Calculated properties

Calculations on ordered Si0.5Ge2.5P4 (#9) with DFT (r2SCAN) yield an electron effective mass of 0.66 m_e.

With DFT-PBEsol, we obtain for Cu5Sn (F-43m) a volume of 13.2 Å³/atom.

With rSCAN, we obtain for VPd2Au (#123) (uniaxial ε_[100] = +1.5%, ε⊥ = 0) a density of states within about 0.2 eV of the Fermi level of 0.851 states/eV per atom and a mean Fermi velocity of 4.198 10⁵ m/s.

With TM, we obtain for KGaSnS4 (#82) (-0.75% (001) biaxial strain) an energy relative to the unstrained cell of 0.713 meV/atom and a mean in-plane stress, positive in tension of -0.476 GPa.

Calculations on YAlO2S (#99) with PET-OMAD-S (machine-learned potential) yield a volume of 14.4 Å³/atom.

With DFT (r2SCAN), we obtain for CsRbNa2Ti2O6 (Amm2) (+3.6% uniaxial strain along [100], other dimensions held) a lowest optical phonon at the zone centre (negative if imaginary) of 45.31 cm⁻¹, a mean electronic relative permittivity of 3.292 and a long-wavelength refractive index (mean over directions) of 1.814.

With PET-MAD-S 1.6 (machine-learned potential), we obtain for ordered Mg0.5Zn0.5La2 (#123) (remark: without LO-TO splitting) a highest zone-center phonon of 193 cm-1.

With DFT (r2SCAN), we obtain for RhSi2 (#225) (remark: doubtful: two programs disagree under PBEsol) a resistivity at 300 K of 21.2 μΩ cm.